* hexagonal Ba2Rh [No. 186]: HSE12 elastic modulus C33 11.29 GPa, elastic modulus C44 2.51 GPa, Poisson's ratio (Voigt–Reuss–Hill average) 0.300, aggregate compressional wave velocity VP 1.978 km/s, S-wave velocity of the polycrystalline material 1.057 km/s, Debye temperature from elastic wave velocities 99.46 K
* trigonal ScInPbCl6 [No. 149]: DFT (PBEsol) elastic modulus C33 14.12 GPa, elastic modulus C44 6.71 GPa, Poisson's ratio (Voigt–Reuss–Hill average) 0.364, aggregate compressional wave velocity VP 2.613 km/s, S-wave velocity of the polycrystalline material 1.207 km/s, Debye temperature from elastic wave velocities 129.2 K
* tetragonal TiRhPtAl [No. 119]: DFT (PBEsol) elastic modulus C33 324.3 GPa, elastic modulus C44 85.71 GPa, Poisson's ratio (Voigt–Reuss–Hill average) 0.328, aggregate compressional wave velocity VP 5.500 km/s, S-wave velocity of the polycrystalline material 2.786 km/s, Debye temperature from elastic wave velocities 383.3 K
* tetragonal NaInGeO4 [No. 82]: DFT (r2SCAN) elastic modulus C33 49.20 GPa, elastic modulus C44 20.51 GPa, Poisson's ratio (Voigt–Reuss–Hill average) 0.337, aggregate compressional wave velocity VP 4.222 km/s, S-wave velocity of the polycrystalline material 2.092 km/s, Debye temperature from elastic wave velocities 277.1 K
* tetragonal CaLa2GeN [No. 123]: hybrid DFT (HSE06) elastic modulus C33 129.6 GPa, elastic modulus C44 49.23 GPa, Poisson's ratio (Voigt–Reuss–Hill average) 0.225, aggregate compressional wave velocity VP 5.006 km/s, S-wave velocity of the polycrystalline material 2.981 km/s, Debye temperature from elastic wave velocities 339.4 K
* LaMo2Sn2C [P4/mmm]: DFT (PBEsol) elastic modulus C33 202.9 GPa, elastic modulus C44 73.63 GPa, Poisson's ratio (Voigt–Reuss–Hill average) 0.274, aggregate compressional wave velocity VP 5.441 km/s, S-wave velocity of the polycrystalline material 3.038 km/s, Debye temperature from elastic wave velocities 377.8 K
* tetragonal SrCaLa2Rh [No. 123]: DFT (PBEsol) elastic modulus C33 54.49 GPa, elastic modulus C44 13.27 GPa, direction-averaged ωp 2.732 eV, ħω_p,ab 2.885 eV, Drude ħω_p (c-axis component) 2.397 eV, (ρλ)_avg over directions 22.71 10⁻¹⁶ Ω m²
* Sc3Pd2Ru [P4/mmm]: DFT (PBEsol) elastic modulus C33 151.3 GPa, elastic modulus C44 53.35 GPa, direction-averaged ωp 5.018 eV, ħω_p,ab 4.541 eV, Drude ħω_p (c-axis component) 5.857 eV, (ρλ)_avg over directions 11.16 10⁻¹⁶ Ω m²
* tetragonal PbCd3S4 [No. 121]: DFT (PBEsol) elastic modulus C33 61.89 GPa, elastic modulus C44 5.57 GPa, Γ-point frequency of the computational cell's topmost phonon branch 280.4 cm^-1, Poisson's ratio (Voigt–Reuss–Hill average) 0.438, aggregate compressional wave velocity VP 3.504 km/s, S-wave velocity of the polycrystalline material 1.164 km/s
* tetragonal SrMgZrPt2 [No. 119]: DFT (PBEsol) elastic modulus C33 151.7 GPa, elastic modulus C44 21.68 GPa, Poisson's ratio (Voigt–Reuss–Hill average) 0.369, aggregate compressional wave velocity VP 3.783 km/s, S-wave velocity of the polycrystalline material 1.722 km/s, Debye temperature from elastic wave velocities 205.8 K
* tetragonal Sr2Ir2GaGe [No. 99]: DFT (PBEsol) elastic modulus C33 47.64 GPa, elastic modulus C44 29.58 GPa, direction-averaged ωp 3.202 eV, ħω_p,ab 3.110 eV, Drude ħω_p (c-axis component) 3.378 eV, (ρλ)_avg over directions 20.88 10⁻¹⁶ Ω m²
* trigonal TiZrTaSe6 [No. 156]: rVV10 elastic modulus C33 49.02 GPa, elastic modulus C44 13.55 GPa, Poisson's ratio (Voigt–Reuss–Hill average) 0.240
* TiWS3Se [P3m1]: rVV10 elastic modulus C33 55.44 GPa, elastic modulus C44 8.53 GPa, Poisson's ratio (Voigt–Reuss–Hill average) 0.280
* Ba2IrH5 [I4mm]: DFT (PBEsol) elastic modulus C33 73.51 GPa, elastic modulus C44 15.34 GPa, Poisson's ratio (Voigt–Reuss–Hill average) 0.296, aggregate compressional wave velocity VP 3.208 km/s, S-wave velocity of the polycrystalline material 1.725 km/s, Debye temperature from elastic wave velocities 228.4 K
* hexagonal TiVP [No. 189]: DFT (PBEsol) elastic modulus C33 288.8 GPa, elastic modulus C44 129.7 GPa, Poisson's ratio (Voigt–Reuss–Hill average) 0.275, aggregate compressional wave velocity VP 7.911 km/s, S-wave velocity of the polycrystalline material 4.404 km/s, Debye temperature from elastic wave velocities 618.4 K
* trigonal CoCuIn3 [No. 156]: DFT (PBEsol) elastic modulus C33 206.4 GPa, elastic modulus C44 51.02 GPa, direction-averaged ωp 4.302 eV, ħω_p,ab 4.704 eV, Drude ħω_p (c-axis component) 3.355 eV, (ρλ)_avg over directions 16.16 10⁻¹⁶ Ω m²